First-principles data

Formula & Symmetry & System & Method & Remark & Result & measured \\
\hline
TiMn2FeO6 & R3 & - & GGA-PBEsol & - & E_form -2.0 eV per atom & - \\
Ag8Cu & C2/m & - & GGA-PBEsol & - & V/N 16 A^3/atom & - \\
Mo5Ta2Ti & I4/mmm & - & GGA-PBEsol & - & DOS within ~0.2 eV of E_F 0.741 states/eV per atom & - \\
Hf3Ti2Se9Te & P3m1 & at 1.5 GPa & rev-vdW-DF2 & - & volume change -4.350 % & - \\
Au4HfScSi2 & Amm2 & -2.4% equibiaxial strain in (001) & SevenNet-l3i5 (machine-learned potential) & - & ΔE vs. the undeformed cell 9.730 meV atom⁻¹; mean in-plane stress (negative in compression) -3.664 GPa & - \\
10H-silicon carbide & P3m1 & - & HSE06 hybrid DFT & - & computed minimum vertical band gap 4.165 eV & SiC (3C, F-43m): smallest direct gap = 6.0 eV (298 K) \\
KAg3CdC6N6 & P312 & +1% biaxial strain in the (0001) plane & MS1 & - & m_h* (harmonic average over directions) 1.132 m0; ΔE vs. the undeformed cell -0.091 meV atom⁻¹; mean in-plane stress (negative in compression) 0.142 GPa & - \\
PbTl2BeTe4 & Fmm2 & - & GGA-PBEsol & - & DOS within ~0.4 eV of E_F 0.371 states/eV per atom & - \\
Mg3BN3 (magnesium boron nitride) & P4/mmm & - & r2SCAN meta-GGA & without LO-TO splitting & maximum zone-center phonon frequency (no LO-TO splitting) 1777 1/cm & - \\
Al13C2 & R-3m & - & SCAN+rVV10 & - & V/N 20 A^3/atom & - \\
Pb3Ir4FeLa2 & P-4m2 & - & GGA-PBEsol & without LO-TO splitting & maximum zone-center phonon frequency (no LO-TO splitting) 191 1/cm & - \\
GaTa2Se2 & R-3m & -0.75% equibiaxial strain in (0001) & rev-vdW-DF2 & - & DOS within ~0.2 eV of E_F 0.453 states/eV per atom; ΔE vs. the undeformed cell 1.302 meV atom⁻¹; mean in-plane stress (negative in compression) -1.359 GPa & - \\